Simulation summary

1. H atom transfer from adsorbed AlH(CH3) to the Al-terminated Ni2Al3(10-11) surface, leaving Al(CH3)*: r2SCAN+rVV10//rev-vdW-DF2 (remark: this method puts whole depositions too far uphill) ΔE_rxn (species adsorbed separately) -0.17 eV
2. amorphous In-Ga-Zn oxide (In:Ga:Zn = 2:1:1), O atom (bonded to 1 In and 2 Ga; 3.07 Å from the defect) at interstitial H (charge +1; as a hydroxyl; nearest metals Ga at 2.3 Å, In at 2.6 Å, In at 2.8 Å, Ga at 3.1 Å and In at 3.2 Å): LAK on r2SCAN geometries (remark: such values missed their lab check; a learned potential made the glass; includes a lasting rearrangement of the glass) ¹⁷O C_Q 5.45 MHz
3. ferroelectric Pca2_1 Hf0.5Zr0.5O2(001) film sandwiched between Ti-terminated TiN(111) electrodes under short-circuit conditions, 8 cation planes thick, ordered alloy, rock-salt TiN strained to fit the film, abrupt single-domain model, polarization counted from cubic fluorite, with Mo in place of the metal of the electrode's first plane at its top interface, polarized away from the top interface, at the interface that the polarization points toward: r2SCAN+rVV10 (remark: not checked against measurements; the film became distorted at an interface; the film reconstructed here) area-normalised count of contacts from film zirconium to electrode titanium 13.9 per nm², d_min(Zr_film–Ti_electrode) 2.87 Å, average length of interfacial contacts between Zr atoms of the film and Ti atoms of the electrode 3.38 Å
4. NH2NH on the (110) surface of molybdenum precovered with 3.6 PF3 species per nm², simulation cell of 1.12 nm² in the surface plane: RPBE//rev-vdW-DF2 (remark: the same calculation in rev-vdW-DF2 missed its lab check on clean surfaces) formation energy ΔE_f with respect to gaseous NH3 and H2 0.16 eV, adsorption energy relative to that on the clean surface (positive = destabilized) -0.40 eV
5. hydroxylated monoclinic HfO2(-111), with 2.3 terminal OH, 2.3 bridging OH and 2.3 H2O per nm², Zr atom (in C9H17N2Zr; bonded to 2 N and 5 C, and to 2 O of the surface) of the adsorbed product of the step O-H* + ZrCp(NMe2)3 → O-Zr(C5H5)(NMe2)2* + HNMe2, coverage 0.76 per nm²: PBEsol ΔSCF on r2SCAN+rVV10 geometries (remark: not checked against measurements; the product may have lower forms; less sure for a transition metal in a compound) ΔE_B(Zr 3d5/2) referenced to Zr bonded to 3 N and 5 C in gas-phase CpZr(NMe2)3 -0.04 eV
6. cyclo[C(CH3)(SiCl2)CHCHCHCH]* splitting into cyclo[C(CH3)(SiCl)CHCHCHCH]* and Cl* on Si-terminated HfSi(210) (lattice axes b < c < a): harmonic transition-state theory on r2SCAN+rVV10//rev-vdW-DF2 (remark: the same calculation in rev-vdW-DF2 missed its lab check on barriers) log10 of the forward rate coefficient in s⁻¹ at 200 °C 12.7, log10 of the forward rate coefficient in s⁻¹ at 300 °C 13.0, log10 of the forward rate coefficient in s⁻¹ at 400 °C 13.1, log10 of the site-normalized backward rate constant in s⁻¹ at unit coverages, 300 °C 7.1
7. F-43m ZnTe host with bromine incorporated at 3.12% of the tellurium lattice positions (5.6×10²⁰ cm⁻³), neutral dopants in a periodic supercell, lattice constants fixed at the undoped r2SCAN+rVV10 values, without SOC: HSE06 on r2SCAN geometries (remark: not checked against measurements) L-valley energy relative to the conduction band minimum in the undoped host 0.396 eV, doping-induced shift of the L valley relative to the conduction band edge 0.193 eV
8. Si(100)-(2×1), with one H on each dimer atom, etch step I(g) → I (on its neighbour Si), with the surface's Si-Si (the named bond) parted, and Si-H formed (the first reaction of I• near the Si-Si dimer bond of (*Si)2(*SiH)SiI), 1.18 nm² cell: HSE06-D3(BJ)//r2SCAN+rVV10 (remark: this method missed its lab check on barriers; a barrierless path may exist; another bond may react more easily; semilocal DFT tends to lower or remove radicals' barriers; the etchant has already bound at the start; the saddle may be that of another motion) activation energy from the initial state 0.06 eV, overall barrier height, max(E_j − E_i) for state j after state i 0.06 eV
9. reaction Rh(acac)(cod)* → Rh(CH3C(O)CHC(CH2)O)(cod)* + H* on Rh(111) precovered with 10.2 Si per nm², 1.57 nm² cell, acac: acetylacetonate, cod: 1,5-cyclooctadiene: RPBE//rev-vdW-DF2 TS energy vs. gas-phase reactant -0.01 eV
10. hydroxylated wurtzite ZnO(0001) with a bridging OH density of 5.6 × 10¹⁴ cm⁻², surface Zn atom (bonded to 3 O; 1.4 Å below the adsorbate-free surface's top heavy atom) beside reacted SiH3(NiPr2) (split into C6H16NSi (on O) and H (on Zn)), coverage 0.92 × 10¹⁴ cm⁻²: r2SCAN on r2SCAN+rVV10 geometries (remark: the slab has an unscreened polarization field; other products may be lower) net Bader charge of the zinc atom in the ground state 1.23 e, Bader charge on Zn in the core-hole state, including the charge of the hole 1.77 e
11. bare β-Si3N4(10-10), C atom (bonded to 3 H and C; C-C 1.53 Å) of intact adsorbed ZnEt2, coverage 0.76 per nm²: r2SCAN ΔSCF on r2SCAN+rVV10 geometries (remark: not checked against measurements; at best metastable, as a reacted form is lower) C 1s core-level shift (CLS) relative to C bonded to 3 H and C in gas-phase ZnEt2 -1.27 eV, initial-state part of the C 1s shift (relative to C bonded to 3 H and C in gaseous ZnEt2) -0.11 eV, final-state C 1s core-level shift contribution relative to the C bonded to 3 H and C in free ZnEt2 molecules -1.16 eV
12. GaN in the flat-layer P6_3/mmc-type hexagonal structure (planarity imposed), with Mg on 16.7% and Zr on 16.7% of cation sites, epitaxial constraint: wurtzite-phase (0001), biaxial strain +2%, single quasirandom configuration, Ga32Mg8Zr8N48: HSE06 on r2SCAN+rVV10 geometries (remark: not checked against measurements) valence-band edge referenced to that of the wurtzite film, with anion-site alignment 0.49 eV, CBM relative to the wurtzite film's CBM (anion-aligned) 0.07 eV
13. amorphous InGaZnO4 of low density (5.53 g/cm³), O atom (of a hydroxyl; neighbours Zn at 2.05 Å (which has 4 O), In at 2.12 Å (5 O); H at 0.967 Å; 0.97 Å from the defect) at interstitial H (charge +1; as a hydroxyl; nearest metals In at 2.5 Å, Zn at 2.6 Å, Zn at 2.8 Å, Ga at 2.9 Å and Zn at 3.2 Å), 1 eV broadening, energy scale calibrated to ZnO's measured peak: LAK with a full core hole on r2SCAN geometries (remark: such values missed their lab check; a learned potential made the glass) O K-edge XANES onset energy at σ = 0.25 Mb 532.76 eV, O K-edge XAS centroid (528–548 eV) 539.01 eV, 1st peak energy in O K-XANES (of 4 peaks) 534.9 eV, O K-edge XAS peak position (peak 2 of 4) 537.7 eV, O K-edge photoabsorption peak location (no. 3 of 4) 540.4 eV, X-ray absorption peak energy E_p (O K edge, 4th of 4 peaks) 546.5 eV
14. Ti(CH2)_ads → Ti_ads + CH2_ads step on the Si/Ti-terminated Ti5Si3(0001) surface: rev-vdW-DF2 (remark: this method puts whole depositions too far uphill; the program warned about an electronic state) ΔE_rxn (species adsorbed separately) -0.28 eV
15. α-quartz SiO2 (10-10) slab, vicinal silanol coverage 7.6 nm⁻², etch step (*O)3Si(OH) + H2O(g) + H2O(g) → (*O)2Si(OH)2 + *OH + H2O(g) (H2O breaking the Si-O back bond, with a second H2O as the proton's relay), periodic slab with a lateral area of 1.31 nm²: HSE06-D3(BJ)//r2SCAN+rVV10 with a ωB97M-V cluster correction (remark: r2SCAN+rVV10 missed its lab check on barriers; a lower path may exist) E_a (from the adsorbed state) 2.44 eV, transition-state energy relative to the separated reactants 1.20 eV, activation energy of the reverse reaction starting from the adsorbed products 0.07 eV
16. excess Zn atom in non-crystalline ZrSiO4, charge state +1, E_F at midgap, averaged over the lowest-energy site of each cell: HSE06 on r2SCAN geometries (remark: not checked against measurements; a learned potential made the glass; charge or spin leaves the guest in some cells) solution energy relative to a free Zn atom -0.74 eV
17. outward diffusion of N at the Al/Rh-terminated RhAl(110) surface, 1.3 N atoms/nm², from its most stable site up to 2.15 Å deep to that on the surface: rev-vdW-DF2 (remark: not checked against measurements) overall classical barrier height (ZPE excluded) 0.28 eV, change in the energy barrier on including zero-point energy -0.02 eV, pre-exponential factor at 300 °C 6.7e+12 s⁻¹
18. a single Ga adatom on bare θ-TaN(0001), ending in Ta: transition-state theory on r2SCAN+rVV10 with rev-vdW-DF2's prefactor (remark: this method missed its lab check on barriers; the slab's magnetism may be an artefact) single-path hopping rate in the most favorable direction at 25 °C 6.6e+07 s⁻¹, single-path hopping rate in the most favorable direction at 100 °C 5.6e+08 s⁻¹, single-path hopping rate in the most favorable direction at 250 °C 6.5e+09 s⁻¹, single-path hopping rate in the most favorable direction at 400 °C 2.5e+10 s⁻¹
19. (Te_S–V_S) pair, both in one S plane, in free-standing trigonal-prismatic (2H) monolayer MoS2: HSE charge state with the lowest formation energy at midgap E_F 0.00 e, highest stable charge state 0.00 e, lowest thermodynamically stable charge state -1 e
20. surface reaction Al(N(CH3)2)3(ads) + NiCl2(ads) → Al(N(CH3)2)3Cl(ads) + NiCl(ads) on Al-terminated NiAl(100): harmonic transition-state theory on r2SCAN+rVV10//rev-vdW-DF2 (remark: the same calculation in rev-vdW-DF2 missed its lab check on barriers; close to its periodic image, so may depend on the cell's size) log10 of the forward rate coefficient in s⁻¹ per surface site at 200 °C, for unit coverages of the reactants 1.3, log10 of the forward rate coefficient in s⁻¹ per surface site at 300 °C, for unit coverages of the reactants 3.2, log10 of the forward rate coefficient in s⁻¹ per surface site at 400 °C, for unit coverages of the reactants 4.5, log10 of the site-normalized backward rate constant in s⁻¹ at unit coverages, 300 °C 6.4
21. Cu [Fm-3m, #225], pair of substitutional Zn and Cl atoms on the Cu sublattice, 2.87 Å pair in a 108-site cell, parent sites 2.53 Å apart, 4 host atoms common to both first shells: r²SCAN relaxation volume change ΔV_rel on pairing 0.5 Å3, maximum host-atom displacement 0.13 Å, Zn Bader charge 0.28 e, d_min(Zn-Cu) 2.49 Å, displacement of Zn from the ideal lattice site 0.09 Å, Cl Bader charge -0.62 e
22. reaction SiH2I2* → SiHI2* + H* on Si-terminated PtSi(011) (axes b < a < c) precovered with 5.1 F per nm², simulation cell of 1.58 nm² in the surface plane: RPBE//rev-vdW-DF2 (remark: it binds differently on the clean surface) difference in gas-referenced transition-state energy between the covered and clean surfaces (covered − clean) 0.51 eV
23. the reaction Ni(EtCp)2(g) + 2/3 Si3H8(g) → NiSi2(s) + EtCpH(g) + cyclo[C(CHCH3)CHCHCHCH](g) + 8/3 H2(g), EtCpH: 1-ethylcyclopentadiene: r2SCAN+rVV10//rev-vdW-DF2 (remark: this method missed its lab check, putting depositions too far uphill) E_elec(products) − E_elec(reactants) -0.81 eV, reaction free energy ΔG(T = 200 °C, p_i = 1 bar for each gas) -2.62 eV, reaction free energy ΔG(T = 300 °C, p_i = 1 bar for each gas) -2.96 eV, reaction free energy ΔG(T = 400 °C, p_i = 1 bar for each gas) -3.30 eV
24. aqueous-phase scission of the tin–oxygen bond in Sn(OH)2F-OSn(OH)3 (a molecular model for SnO2) by HCl, 3 additional explicit water molecules, 1 M preassociated etchant, incoming ligand binds to the metal first: B3LYP-D4/C-PCM (remark: this method missed its lab check; the metal has fewer neighbors than in many solids, so may react far more easily than its film; the metal may hold too few waters; ωB97M-V's barriers on metals are below measured ones; forms with a further bridge, which can be much lower, were left out) Gibbs free energy increase at 25 °C between the two points that define the ωB97M-V barrier 49.4 kJ mol⁻¹